DFT results

formula  space group  system  method  remark  net spin moment [μB/atom]
(100)-oriented tetragonal BaLaFeO₄ surface  No. 107  d_slab = 5.6 Å  PBEsol  -  0.50
(100)-oriented tetragonal Rb₂NiBr₅ surface  No. 107  d_slab = 14.9 Å  HISS  -  0.12
SrFe2P2  I4/mmm  (101) surface, 3.6 Å film  HSE06  -  1.06
(110)-oriented monoclinic Fe₇Ga₃ surface  No. 12  d_slab = 10.5 Å  PBEsol  -  1.57
monoclinic MnReFe₄Al₆  No. 12  -  MS0  -  0.41
(112̄0)-oriented rhombohedral IrCo₂Pt surface  No. 166  d_slab = 6.6 Å  PBEsol  -  1.08
(001)-oriented monoclinic Ca₂RhF₈ surface  No. 12  d_slab = 12.7 Å  PBEsol  doubtful: two programs disagree under PBEsol  0.09
monoclinic VNbO₄  No. 12  -  HSE06  -  0.33
(110)-oriented tetragonal MnFe₂CoNi₂ surface  No. 123  d_slab = 5.2 Å  PBEsol  -  2.08
monoclinic MnPdO₄  No. 12  2D form, 2-layer-thick film  r2SCAN  not the ground state  0.50
antifluorite K2ReBr6  Fm-3m  -  HSE06  not the ground state  0.33
orthorhombic Ta₆WCo₅  No. 71  -  r2SCAN  not the ground state  0.71
MgVO3  Cmcm  (010) surface, 15.2 Å film  PBEsol  -  0.20
(112̄0)-oriented rhombohedral NiAgCu₂ surface  No. 160  d_slab = 6.6 Å  HSE06  -  0.23
IrCo₂Al  -  slab model of the (110) surface, thickness of about 7 Å, with substitution of the outermost Al by Ag  SOGGA  -  0.35
Mn2Ir  -  (010) film, about 7 Å thick  HSE06  not the ground state  2.88
(100)-oriented monoclinic CoNi₄ surface  No. 12  d_slab = 7.1 Å  PBEsol  -  0.86
Cr4AgZnTe2Se6  R3m  -  HISS  -  0.79
(010)-oriented orthorhombic BaNiF₄ surface  No. 36  d_slab = 21.6 Å  HSE06  -  0.33
hexagonal DyCuSi  No. 194  -  r2SCAN  -  1.65
monoclinic Fe₂PtNi₄  No. 8  -  HSE06  -  1.49
(110)-oriented B2 USb surface  -  d_slab = 7.8 Å  rVV10  -  1.55
(101̄0)-oriented trigonal MnHfSb₂ surface  No. 164  d_slab = 10.3 Å  PBEsol  -  0.90
DyCd2  P6/mmm  (11-20) surface, 4.9 Å film  r2SCAN  -  1.70